crystal	symmetry	system	method	remark	result
clean (111) surface of palladium	-	surface Pd atom (bonded to 9 Pd, and to Si and Cl of the adsorbate; 0.2 Å above the adsorbate-free surface's top heavy atom) beside reacted Si2Cl6 (split into Cl3Si (on Pd), 2 × Cl (on Pd) and ClSi (on Pd)), adsorbed at a surface density of 0.95 × 10¹⁴ per cm²	PBEsol ΔSCF on r²SCAN+rVV10 geometries	its lab check passed, but had no case like this; other products may be lower	Pd 3d5/2 BE (vs. E_F, one-point calibration to experiment) 335.64 eV; XPS chemical shift of Pd 3d5/2 from the substrate component 0.56 eV
amorphous oxide with a metal composition of In:Ga:Zn = 2:1:2	-	Ga atom (bonded to 5 O; 2.49 Å from the defect) at interstitial H (charge +1; as a hydroxyl; nearest metals Ga at 2.5 Å, Ga at 2.5 Å, Zn at 2.6 Å, In at 2.7 Å and In at 2.7 Å)	LAK on r²SCAN geometries	such values missed their lab check; a learned potential made the glass; includes a lasting rearrangement of the glass	⁷¹Ga C_Q -12.0 MHz
Si(111):Cl (1 Cl on each outermost Si)	-	recoil ejection of Cl from the surface, kick 50° from the outward normal at a random open azimuth to the outermost Cl, which has 1 Cl-Si bond to the surface, 1.15 nm² cell at 0 K	r²SCAN molecular dynamics	this method missed its lab check on differences between elements' cohesive energies; from the kinematics of one elastic head-on hit from behind, so not a sputtering threshold	min. He ion impact energy for threshold recoil 16.5 eV; min. Ne ion impact energy for threshold recoil 6.51 eV; min. Ar ion impact energy for threshold recoil 6.04 eV; min. Kr ion impact energy for threshold recoil 7.20 eV; min. Xe ion impact energy for threshold recoil 8.99 eV; electron beam energy at the knock-on threshold 89.4 keV
amorphous oxide with a metal composition of In:Ga:Zn = 2:1:1	-	H atom (neighbours In at 1.73 Å (which has 4 O); nearest O at 2.43 and 2.69 Å) at an O vacancy holding two H (charge 0; as two H on metals; the missing O was bonded to 3 In; nearest metals In at 1.9 Å, In at 2.1 Å, In at 2.3 Å, In at 3.1 Å and Ga at 3.4 Å)	HSE06 on r²SCAN geometries	such values missed their lab check, which had only other elements; a learned potential made the glass	²H quadrupole coupling constant C_Q 0.059 MHz; electric-field-gradient (EFG) asymmetry η 0.06
gaseous ZrCl(OH)2	-	name: chlorodihydroxozirconium	G0W0@ωB97X-D3(BJ)//ωB97X-D3(BJ)	not checked against measurements	binding energy of occupied level 13, counted from the highest, with levels of like energy grouped 37.8 eV
bare GaAs (110) substrate	-	surface As atom (bonded to 3 Ga, and to Ga of the adsorbate; 0.2 Å below the adsorbate-free surface's top heavy atom; one of 2 alike) beside reacted GaEt3 (split into C4H10Ga (on As) and C2H5 (on Ga)), adsorbed at a surface density of 0.74 × 10¹⁴ per cm²	PBEsol ΔSCF on r²SCAN+rVV10 geometries	its lab check passed, but had no case like this; its calibration, in a metal, may not carry over; other products may be lower	As 3d5/2 BE (vs. E_vac of the adsorbate-free surface, one-point calibration to experiment) 45.74 eV
AlN (space group P63mc) doped with 1.3×10²¹ cm⁻³ Si (2.78% of the Al sublattice)	-	neutral-dopant supercell, cell held at the pristine r2SCAN lattice, mirror-only site symmetry, spin-orbit coupling omitted	LAK on r²SCAN geometries	not checked against measurements; another form is close in energy, and other methods may prefer it	zone-folding-corrected conduction-band group velocity relative to the undoped band's, at the Fermi level that one electron per dopant would give 0.96; fraction of spectral weight remaining in the unfolded conduction band at the one-electron-per-dopant filling level 87 %; contribution of silicon orbitals to the conduction band at the hypothetical Fermi surface for one electron per dopant 6.0 %; pre-doping CB weight on the replaced atom at E_F for 1 e⁻ per dopant 1.9 %
amorphous Ga-Zn oxide (Ga:Zn = 2:1)	-	Ga atom (bonded to 4 O; 3.80 Å from the defect) at an O vacancy holding one H (charge +1; as H on metal; the missing O was bonded to 2 Ga and 1 Zn; nearest metals Ga at 1.9 Å, Zn at 2.0 Å, Ga at 2.5 Å, Ga at 2.5 Å and Zn at 3.5 Å)	r²SCAN	such values missed their lab check; a learned potential made the glass; includes a lasting rearrangement of the glass	⁷¹Ga C_Q 19.5 MHz; electric-field-gradient (EFG) asymmetry η 0.60
diamond (carbon)	-	nearest-neighbor Mg(C)–V(C) pair, spin-3/2 defect with charge +1, near-C_2h configuration	HSE	such values missed their lab check; a state with opposed spins is lower; the ground state is unsure; not corrected for spin contamination; values under 150 MHz may be the supercell's	axial ZFS D_SS from the spin-spin interaction alone -799 MHz; spin-spin ZFS parameter abs(E_SS) 70 MHz
reaction Ru(CH2CHCHCH2)(PhEt)* → Ru(PhEt)* + CH2CHCHCH2* on Ru(0001) precovered with 7.5 NH per nm²	-	1.59 nm² cell, PhEt: ethylbenzene	optB88-vdW//rev-vdW-DF2	the same calculation in rev-vdW-DF2 missed its lab check on clean surfaces' barriers; the layer has a lower arrangement that the search missed; the barrier may be far too high, as the path may not begin at the reactant's lowest pose; a lower path may have been missed; only an estimate, as no saddle converged	E_TS relative to the gas-phase reactant 0.18 eV
TS1 for H3PO4 cleavage of the Si-O bond in Si(CH3)(OH)2-OSiH3, a cluster model of low-k organosilicate glass, in water	-	1 further explicit water, etchant at 1 mol/L, associative path; at this point: Si-O forms and H transfer	ωB97M-V/SMD//B3LYP-D4	-	WBI(Si–O_leaving) 0.49; IAO atomic charge at the Si centre 1.81 e; leaving-oxygen IAO charge -0.85 e; bond order (Wiberg) of the nascent Si–O bond 0.17
clean (0001) surface of cobalt	-	band of the symmetric Co-F stretch of F bonded to three Co (one mode per cell) at the reacting site after the step MoF6 → MoF5* + F*, 0.8 nm² surface cell	r²SCAN+rVV10	the product may have lower forms	⟨d⟩ of the stretching bonds 2.018 Å; Cartesian harmonic force constant k coupling the two atoms along their bond 5.0 eV/Å²
aqueous complexation reaction [Rh(H2O)6]3+ + NH3 = [Rh(NH3)(H2O)5]3+ + H2O	-	-	ωB97M-V/SMD//B3LYP-D4 with 12 explicit outer waters plus a DLPNO-CCSD(T) correction found without them	the same calculation in ωB97M-V/SMD missed its lab check; the method's mean absolute error on like measurements is 2.3 log units	common logarithm of the equilibrium binding constant at 25 °C 13.2
amorphous oxide with a metal composition of In:Ga:Zn = 1:1:2	-	In atom (bonded to 5 O and 1 H; to 5 O without the defect; 1.97 Å from the defect) at interstitial H (charge -1; as H on metal; nearest metals Zn at 1.7 Å, In at 2.0 Å, In at 2.8 Å, Zn at 3.1 Å and Ga at 3.4 Å)	r²SCAN	such values missed their lab check, which had only other elements; a learned potential made the glass; usually not the lowest form at this charge	¹¹⁵In nuclear quadrupole coupling constant (C_Q) 194 MHz; electric-field-gradient (EFG) asymmetry η 0.40
interstitial O2 molecule in 1:4:1 amorphous In-Ga-Zn oxide (ratio In:Ga:Zn)	-	charge 0, as a triplet O2 molecule, with O bonded to no metal, and O bonded to In at 2.50 Å	r²SCAN	a learned potential made the glass	internuclear separation of the bonded O–O pair 1.212 Å; harmonic frequency of the defect's highest localized mode with the host clamped 1520 1/cm; mean Bader atomic charge Q_B of the specified O atoms -0.09 e
hydroxylated α-Al2O3(1-102), with 4.1 terminal OH and 4.1 bridging OH per nm²	-	surface Al atom (bonded to 6 O; 1.6 Å below the adsorbate-free surface's top heavy atom) beside reacted H2S (split into SH (on Al) and H (on O)), coverage 0.82 per nm²	r²SCAN+rVV10	other products may be lower	d_min(Al–O) 1.78 Å; length of the longest aluminum–oxygen bond 2.04 Å
rhodium aluminide	Pm-3m	pure shear stress on the (110) plane in the [001] direction	r²SCAN	past the first instability in r2SCAN	min. phonon freq. (21% shear strain, small-supercell q-points, excl. Γ acoustic modes, imaginary if < 0) -0.45 THz; min. phonon freq. (24.5% shear strain, small-supercell q-points, excl. Γ acoustic modes, imaginary if < 0) -2.25 THz
amorphous In-Ga oxide (In:Ga = 1:2)	-	Ga atom (bonded to 5 O; 3.12 Å from the defect) at interstitial H (charge -1; as a hydroxyl; nearest metals Ga at 2.5 Å, In at 2.7 Å, Ga at 3.1 Å, In at 3.2 Å and Ga at 3.2 Å)	r²SCAN	not checked against measurements; a learned potential made the glass; the structure isn't a minimum in HSE06; metals trap two of the electrons, and in HSE06 such forms are almost never as stable as charge +1; includes a lasting rearrangement of the glass; without the cell's charged background, about 0.2 eV higher per unit of positive charge; with the core hole its sign may differ	initial-state Ga 1s core-level binding energy shift relative to the Ga average in the defect-free film -0.39 eV; Ga 1s binding energy shift in the initial-state approximation, relative to the same atom without the defect 0.06 eV
amorphous In-Ga oxide (In:Ga = 2:1)	-	Ga atom (bonded to 5 O; 2.98 Å from the defect) at interstitial H (charge -1; as H on metal; nearest metals Ga at 1.6 Å, In at 2.1 Å, Ga at 3.0 Å, Ga at 3.1 Å and Ga at 3.4 Å)	LAK on r²SCAN geometries	such values missed their lab check; a learned potential made the glass; usually not the lowest form at this charge	⁷¹Ga C_Q 11.3 MHz
amorphous GeSe2	-	reaction Se-Se + CH3OH → Se-OCH3 + H-Se of one molecule with one Se-Se bond, at one 2.31 Å bond picked for a low product, with the attacked Se bonded to 1 Se and 1 Ge, and the leaving Se to 1 Se and 1 Ge at an angle of 108° to the bond, at the transition state	r²SCAN+rVV10	a learned potential made the glass; the highest of 2 saddles	imaginary normal-mode frequency with the remainder of the glass matrix immobilized 97 1/cm; interatomic distance between the attacked and leaving selenium atoms 2.72 Å; distance between the attacked Se and the O of the molecule 1.89 Å; separation of the migrating hydrogen from the molecule-derived oxygen 2.23 Å; distance d(Se–H) between the leaving and transferred atoms 1.50 Å
silicon carbide	P63mc	oxygen on the carbon sublattice at the C core of a vacancy-type Frank partial, 4H polytype, b = 1/4[0001], u = ⟨11-20⟩, stacking-fault plane (0001), lowest-energy core model found, linear defect density 1 per 12.3 Å	r²SCAN	-	nearest-neighbor distance of O at the dislocation core, charge state +1 1.73 Å; Löwdin atomic charge of O at the dislocation core (defect charge state +1) -0.72 e; Hirshfeld magnetic moment of O at the dislocation core in charge state +1 0.03 μB; separation between the most favourable binding site and the centre of the dislocation core in charge state +1 2.2 Å; excess Voronoi volume, in the undecorated dislocation core, of the lowest-energy site for defect charge +1 -8.8 %
monoclinic zirconium dioxide	-	Hg(Zr), charge -1, spin 1/2, about C1 symmetry, nucleus: O with 3 Zr at 2.15 to 2.24 Å and 1 Hg at 2.32 Å, 2.66 Å from the atom with the most spin	PBEsol on HSE06 geometries	this charge is never the stable one	¹⁷O isotropic hyperfine coupling constant -16.5 MHz; anisotropic part b of the ¹⁷O hyperfine interaction (A∥ = a_iso + 2b) -15.9 MHz; ¹⁷O quadrupole coupling constant -2.60 MHz; ∫(ρ↑ − ρ↓) dV over the atom's Voronoi cell 0.102 electrons
CH3N* on Al/Cu-terminated η2-CuAl(001), Miller indices in the b < c < a setting	-	-	rev-vdW-DF2	-	net atoms-in-molecules (AIM) charge of the adsorbate -1.45 e; ΔΦ (after minus before adsorption) at one adsorbate per 1.23 nm² 0.07 eV; highest harmonic wavenumber of the adsorbate 2950 1/cm
amorphous Ga-Zn oxide (Ga:Zn = 1:1)	-	Ga atom (bonded to 4 O at 1.80 to 1.87 Å) (the higher in coupling of 2 such), defect-free, quenched sample 7	r²SCAN	such values missed their lab check; a learned potential made the glass	⁷¹Ga C_Q -11.9 MHz; electric-field-gradient (EFG) asymmetry η 0.54
gaseous Rh(CH2CHCHCH2)(PH2)	-	-	ωB97X-D3(BJ)	-	permanent dipole moment 2.95 D
lanthanum–yttrium co-doped tetragonal HfO2 (P42/nmc), on 3.12% and 3.12% of cation sites respectively, with 1.56% of O sites vacant as compensation	-	stress-free, Hf30LaYO63 SQS supercell, one configuration	HSE06 on r²SCAN+rVV10 geometries	not checked against measurements; the tetragonal cell is distorted, and is tetragonal only on average	theoretical energy band gap (counting any defect levels) 5.9 eV
a single Sn adatom on bare WC(0001), ending in W	-	-	r²SCAN+rVV10	-	shortest distance to an W atom at the transition state of the lowest-barrier hop 2.73 Å; z_TS − z_top(clean) for the lowest-barrier hop 2.37 Å; Bader charge at the saddle point of the lowest-barrier hop 0.03 e; absolute Hirshfeld spin moment of the adatom at the saddle point of the easiest hop 0.35 μB
the reaction Ir(EtCp)(chd)* → Ir(EtCp)* + chd* on Ir(211) precovered with 7.7 NH per nm²	-	1.82 nm² cell, chd: 1,3-cyclohexadiene	RPBE//rev-vdW-DF2	the barrier may be too high, as the path starts above the reactants' lowest state	E_TS relative to the gas-phase reactant 3.07 eV
polar orthorhombic (Pca21) ZrO2 with Ga on 12.5% of the cation sites and compensating vacancies on 3.12% of the O sites	-	Zr28Ga4O62 SQS (one configuration), (111) film strained biaxially by +2%, collective polarization reversal, anions crossing the cation planes, Pbcm-mediated	r²SCAN+rVV10	the polar phase is strongly distorted; includes an atom's hop to another site	average anion displacement during polarization switching, measured against the cations 0.913 Å; anion effective charge Z_eff averaged over its displacement -2.01 e
C on O's site with added H near the interface of amorphous HfO2 on amorphous InGa3Zn2O8	-	6.8 Å into the amorphous InGa3Zn2O8 from interface 2	HSE	one site in one model; the defect moves or rebonds away from this site; an unsure charge correction; includes a wider rearrangement of the stack; not checked against measurements	detachment energy of hydrogen as a free atom when the Fermi level lies at the conduction band edge of amorphous InGa3Zn2O8 2.85 eV
the reaction Co(iPr-amd)2(g) + Si2H6(g) → CoSi2(s) + 2 CH3CH(CH3)NCCH2(g) + 2 CH3CN(g) + C2H4(g) + 6 H2(g)	-	iPr-amd: N,N'-diisopropylacetamidinate	ωB97M-V with measured sublimation enthalpies and rev-vdW-DF2's formation energy of the solid	this method missed its lab check	reaction enthalpy at 298 K 4.08 eV
(-111) HfF4	-	reaction Hf(acac)* + 3 F* → Hf vacancy + HfF3(acac)(g) at a top Hf atom (originally bonded to 6 F), 1.78 nm² supercell	rev-vdW-DF2//r²SCAN+rVV10	not checked against measurements	ΔE_des of the etch product 2.85 eV